Computed values

| crystal | symmetry | system | method | remark | result |
|---|---|---|---|---|---|
| trigonal In2ZrCl6 | P-31m, no. 162 | - | vdW-DF-cx | - | directionally averaged hole effective mass (harmonic mean) 0.533 mₑ; elastic stiffness coefficient c11 32.54 GPa; elastic stiffness coefficient c12 27.82 GPa; elastic stiffness coefficient c13 8.03 GPa; elastic stiffness coefficient c33 27.09 GPa |
| orthorhombic SnSi2O6 | C222, no. 21 | - | mBJ | doubtful | directionally averaged hole effective mass (harmonic mean) 2.551 mₑ |
| Mg2Cd8S6TeSe3 | Pm | at 4 GPa | GGA-PBEsol | - | directionally averaged hole effective mass (harmonic mean) 0.434 mₑ |
| carbon dioxide-I | - | - | HLE17 | doubtful | directionally averaged hole effective mass (harmonic mean) 6.904 mₑ |
| AgIn3P2Se2 | P-4m2 | - | r²SCAN | - | directionally averaged hole effective mass (harmonic mean) 0.169 mₑ |
| monoclinic UCd2O5 | C2/c, no. 15 | biaxially strained by +1% in the (001) plane | GGA-PBEsol | - | directionally averaged hole effective mass (harmonic mean) 2.117 mₑ; ΔE vs. the undeformed cell 0.836 meV atom⁻¹; average in-plane stress (tensile positive) 0.953 GPa |
| monoclinic C4H10N4Se2 | P21/c, no. 14 | - | OFR2 | - | directionally averaged hole effective mass (harmonic mean) 1.755 mₑ |
| rhombohedral Ga3Al5P7As | R3m, no. 160 | biaxially strained by +0.75% in the (0001) plane | GGA-PBEsol | - | directionally averaged hole effective mass (harmonic mean) 0.356 mₑ; ΔE vs. the undeformed cell 1.264 meV atom⁻¹; average in-plane stress (tensile positive) 1.366 GPa |
| rhombohedral Cd5S4Se | R3m, no. 160 | under biaxial strain of +1% in the (0001) plane, other dimensions fixed | GGA-PBEsol | - | directionally averaged hole effective mass (harmonic mean) 0.287 mₑ; ΔE vs. the undeformed cell 1.635 meV atom⁻¹; average in-plane stress (tensile positive) 1.305 GPa |
| monoclinic C20H28I2O4 | P21/c, no. 14 | - | rVV10 | doubtful | directionally averaged hole effective mass (harmonic mean) 4.519 mₑ |
| KRb3Li4Te4 | I4mm | -1.5% biaxial strain in the (001) plane | GLLB-SC | doubtful | directionally averaged hole effective mass (harmonic mean) 0.901 mₑ |
| monoclinic PbMg2SeTe2 | Cm, no. 8 | at the lattice parameters of PbCd2SeTe2 | OFR2 | - | directionally averaged hole effective mass (harmonic mean) 0.793 mₑ |
| C8H7BrS2 | P-1 | - | r2SCAN+D3(BJ) | - | directionally averaged hole effective mass (harmonic mean) 2.087 mₑ |
| orthorhombic Mo3WTe8 | Imm2, no. 44 | -1.6% uniaxial strain parallel to [100] | LDA | doubtful | directionally averaged hole effective mass (harmonic mean) 1.502 mₑ |
| Cu3AgCd2Si2S8 | C2 | - | r²SCAN | - | directionally averaged hole effective mass (harmonic mean) 0.653 mₑ |
| hexagonal SrHOF | P63mc, no. 186 | - | mBEEF | doubtful | directionally averaged hole effective mass (harmonic mean) 7.548 mₑ |
| orthorhombic C3H5N3O8 | Cmc21, no. 36 | biaxially strained by -1.5% in the (001) plane | LDA | doubtful | directionally averaged hole effective mass (harmonic mean) 5.834 mₑ |
| orthorhombic TaNbN2 | Imm2, no. 44 | - | LDA | - | directionally averaged hole effective mass (harmonic mean) 0.162 mₑ |
| trigonal silver gallium sulfide | P3m1, no. 156 | - | r²SCAN | - | directionally averaged hole effective mass (harmonic mean) 0.561 mₑ |
| monoclinic Hf2TeOH2Br2 | Pm, no. 6 | - | r2SCAN+D3(BJ) | doubtful | directionally averaged hole effective mass (harmonic mean) 0.914 mₑ |
| monoclinic HfZrTi2O8 | Cm, no. 8 | - | r²SCAN | - | directionally averaged hole effective mass (harmonic mean) 1.808 mₑ |
| rhombohedral CaIn2SrCl6 | R3, no. 146 | - | GGA-PBEsol | - | directionally averaged hole effective mass (harmonic mean) 4.162 mₑ |
| monoclinic Ta2SnO6 | C2/m, no. 12 | biaxially strained by -2.4% in the (001) plane | r²SCAN | - | directionally averaged hole effective mass (harmonic mean) 1.577 mₑ; ΔE vs. the undeformed cell 12.41 meV atom⁻¹; average in-plane stress (tensile positive) -5.485 GPa |
| triclinic C10H20MgO12 | P-1, no. 2 | external pressure of 1.5 GPa | r2SCAN+D3(BJ) | doubtful | directionally averaged hole effective mass (harmonic mean) 3.871 mₑ |
| coesite (silica) | - | biaxially strained by -1% in the (100) plane | GGA-PBEsol | - | directionally averaged hole effective mass (harmonic mean) 3.297 mₑ; median energy of optical transitions 12.84 eV; ΔE vs. the undeformed cell 1.730 meV atom⁻¹; average in-plane stress (tensile positive) -2.012 GPa |
| orthorhombic C8O4Se2 | Pnnm, no. 58 | - | HLE17 | - | directionally averaged hole effective mass (harmonic mean) 1.398 mₑ |
| tetragonal Be2STe | I-42d, no. 122 | - | TASK | - | directionally averaged hole effective mass (harmonic mean) 0.567 mₑ |
| tetragonal MgCu2SiTe4 | I-42m, no. 121 | - | TASK | - | directionally averaged hole effective mass (harmonic mean) 0.373 mₑ |
| monoclinic BaSrLaTaO6 | Cm, no. 8 | +3% [001] uniaxial strain, lateral dimensions fixed | r²SCAN | doubtful | directionally averaged hole effective mass (harmonic mean) 3.151 mₑ |
| cubic MgZrRhIn | F-43m, no. 216 | - | r²SCAN | - | directionally averaged hole effective mass (harmonic mean) 0.747 mₑ; isotropic shear modulus μ (Hill approximation) 49.55 GPa; VRH Young's modulus 131.2 GPa; elastic stiffness coefficient c11 154.0 GPa; elastic stiffness coefficient c12 109.2 GPa |
| triclinic Al5GaP5As | P1, no. 1 | - | r2SCAN+D4+SOC | - | directionally averaged hole effective mass (harmonic mean) 0.335 mₑ |
| monoclinic Ba2Bi2O7 | C2/m, no. 12 | under biaxial strain of -3.6% in the (010) plane, other dimensions fixed | GGA-PBEsol | doubtful | directionally averaged hole effective mass (harmonic mean) 1.783 mₑ |